Calculations on the zirconium niobium carbide ZrNbC2 [R-3m, No. 166] (spin-orbit: if heavy) with r2SCAN yield a r2SCAN logarithmically averaged phonon energy ħω_log, with the spin-orbit coupling correction if any of 32.3 meV, a clean-limit London penetration depth (r2SCAN, with any spin-orbit correction) of 44 nm, a r2SCAN superconducting coherence length in the clean limit, including any spin-orbit correction of 91 nm, a relative spread of the superconducting gap over the Fermi surface (r2SCAN, with any SOC correction) of 33 % and a λ_ep⟨(ħω)²⟩ in r²SCAN, including any correction for spin–orbit coupling of 1278 meV². With r2SCAN, we obtain for the molybdenum silicide Mo7Si [Pm-3, No. 200] (spin-orbit: if heavy) a r2SCAN logarithmically averaged phonon energy ħω_log, with the spin-orbit coupling correction if any of 20.5 meV, a clean-limit London penetration depth (r2SCAN, with any spin-orbit correction) of 62 nm, a r2SCAN superconducting coherence length in the clean limit, including any spin-orbit correction of 43 nm, a relative spread of the superconducting gap over the Fermi surface (r2SCAN, with any SOC correction) of 34 % and a λ_ep⟨(ħω)²⟩ in r²SCAN, including any correction for spin–orbit coupling of 370 meV². Calculations on the lithium copper silicide LiCu2Si [Fm-3m, No. 225] (spin-orbit: if heavy) with r2SCAN yield a r2SCAN logarithmically averaged phonon energy ħω_log, with the spin-orbit coupling correction if any of 19.4 meV and a λ_ep⟨(ħω)²⟩ in r²SCAN, including any correction for spin–orbit coupling of 194 meV². With r2SCAN, we obtain for the cobalt rhodium silicide CoRhSi4 [I41/amd, No. 141] (spin-orbit: if heavy) a r2SCAN logarithmically averaged phonon energy ħω_log, with the spin-orbit coupling correction if any of 17.6 meV, a clean-limit London penetration depth (r2SCAN, with any spin-orbit correction) of 49 nm, a r2SCAN superconducting coherence length in the clean limit, including any spin-orbit correction of 225 nm, a relative spread of the superconducting gap over the Fermi surface (r2SCAN, with any SOC correction) of 47 % and a λ_ep⟨(ħω)²⟩ in r²SCAN, including any correction for spin–orbit coupling of 412 meV². With r2SCAN, we obtain for Al2Ti6N9H2 [P-3m1, No. 164] (spin-orbit: if heavy) a r2SCAN logarithmically averaged phonon energy ħω_log, with the spin-orbit coupling correction if any of 30.3 meV, a clean-limit London penetration depth (r2SCAN, with any spin-orbit correction) of 67 nm, a r2SCAN superconducting coherence length in the clean limit, including any spin-orbit correction of 54 nm, a relative spread of the superconducting gap over the Fermi surface (r2SCAN, with any SOC correction) of 26 % and a λ_ep⟨(ħω)²⟩ in r²SCAN, including any correction for spin–orbit coupling of 989 meV². With r2SCAN, we obtain for the yttrium zirconium nitride YZr2N3 [P4/mmm, No. 123] (spin-orbit: if heavy) a r2SCAN logarithmically averaged phonon energy ħω_log, with the spin-orbit coupling correction if any of 26.8 meV, an intrinsic London penetration depth of 43 nm, a r2SCAN superconducting coherence length in the clean limit, including any spin-orbit correction of 56 nm and a λ_ep⟨(ħω)²⟩ in r²SCAN, including any correction for spin–orbit coupling of 1030 meV². With r2SCAN, we obtain for the palladium hydride PdH [R3m, No. 160] (spin-orbit: if heavy) a r2SCAN logarithmically averaged phonon energy ħω_log, with the spin-orbit coupling correction if any of 19.9 meV, a clean-limit London penetration depth (r2SCAN, with any spin-orbit correction) of 35 nm, a r2SCAN superconducting coherence length in the clean limit, including any spin-orbit correction of 437 nm, a relative spread of the superconducting gap over the Fermi surface (r2SCAN, with any SOC correction) of 89 % and a λ_ep⟨(ħω)²⟩ in r²SCAN, including any correction for spin–orbit coupling of 1798 meV². Calculations on intermetallic ZnGa3 [Cm, No. 8] (spin-orbit: if heavy) with r2SCAN yield a r2SCAN logarithmically averaged phonon energy ħω_log, with the spin-orbit coupling correction if any of 12.3 meV, a clean-limit London penetration depth (r2SCAN, with any spin-orbit correction) of 39 nm, a r2SCAN superconducting coherence length in the clean limit, including any spin-orbit correction of 935 nm and a λ_ep⟨(ħω)²⟩ in r²SCAN, including any correction for spin–orbit coupling of 128 meV².